Calculated properties

Within r²SCAN, a two-dimensional structure of MgSn2O3 (+1% uniaxial strain along a shortest lattice vector) is found to have an energy relative to the unstrained cell of 0.868 meV/atom and a uniaxial stress, positive in tension of 0.895 N/m.

Within PBE, rhombohedral GdAgS2 (space group R3m) (-3.6% biaxial strain in the (0001) plane, other dimensions held) is found to have a mean distance to the nearest neighbour of 2.524 Å, a shortest distance from Ag to its first shell of neighbours of 2.464 Å and a longest distance from Ag to its first shell of neighbours of 2.767 Å.